1. trigonal Mg6RhPd2 (P-3m1, No. 164): r2SCAN meta-GGA volume 17.1 A^3/atom
2. Ba2BiNbO6 (C2/m): r2SCAN meta-GGA volume 15.8 A^3/atom
3. Sr2Rh2Zn3 (C2/m): r2SCAN meta-GGA volume 21.1 A^3/atom
4. monoclinic Ag5InSn (C2/c, No. 15): r2SCAN meta-GGA volume 19.2 A^3/atom
5. rhombohedral Cu2TcI6 (R-3, No. 148): r²SCAN+rVV10 volume 31.7 A^3/atom
6. orthorhombic Mg6PdPt5 (Cmmm, No. 65): r2SCAN meta-GGA volume 15.5 A^3/atom
7. Sr2SnVO6 (P21/c): r²SCAN+U volume 12.4 A^3/atom
8. PtCu2Zn3 (P-3m1): r2SCAN meta-GGA volume 13.1 A^3/atom
9. tetragonal Y2Pd3AgGa4 (P-4m2, No. 115): r2SCAN meta-GGA volume 18.6 A^3/atom
10. trigonal BaCoPuO6 (P-31c, No. 163): r²SCAN+U volume 15.1 A^3/atom
11. α-Na2NpO4: r²SCAN+U volume 13.6 A^3/atom
12. triclinic K2Fe(TeO4)2·2H2O (P-1, No. 2): r²SCAN+U volume 13.7 A^3/atom